First-principles data

Vacancy-mediated Ir diffusion in Ru2Al3 [I4/mmm] (on the Al sublattice, in a pair with one Al vacancy) was studied in DFT (r2SCAN) (remark: not checked against measurements; an upper bound; activation energies built on it missed their lab check), where its migration energy in the (001) plane equals 1.45 eV, its upper bound on the 3D migration barrier equals 2.99 eV and its E_saddle,max (solute hops) − E_min (solute–vacancy pair) equals 0.71 eV.
diffusion of the pair of substitutional Mg and a vacancy on Ni sites along the Σ5 (310)[001] symmetric tilt grain boundary in CsCl-type NiAl was studied in RPBE (remark: not checked against measurements; a path might leave an antisite behind; a lower path may exist), where its [1-30] migration barrier equals 3.92 eV, its excess migration barrier over bulk for the easiest direction equals -0.48 eV and its migration barrier in the easiest direction minus the bulk's, plus the segregation energy equals -2.43 eV.
Mn_i diffusion in Mo2C [Pbcn] (a < c < b) was studied in PBEsol on r2SCAN geometries (remark: not checked against measurements; a lower path may be missing), where its migration barrier Em (∥ [001]) equals 1.00 eV, its migration barrier in all three dimensions equals 1.00 eV and its formation energy of the highest transition state for Mn migration, referenced to bulk Mn equals 4.78 eV.
Within optB86b-vdW on r2SCAN geometries, vacancy-mediated Ca diffusion in Nb2N [P-31m] (on the Nb sublattice, in a pair with one Nb vacancy) (remark: not checked against measurements; activation energies built on it missed their lab check) is found to have a migration energy in the (001) plane of 3.46 eV, an upper bound on the 3D migration barrier of 3.72 eV and an E_saddle,max (solute hops) − E_min (solute–vacancy pair) of 1.79 eV.